{"formula": "HfP2Se6", "sg": "R3", "xc": "r2SCAN+rVV10", "closest P–Se contact distance [Å]": 2.20, "closest Hf–Se contact distance [Å]": 2.67}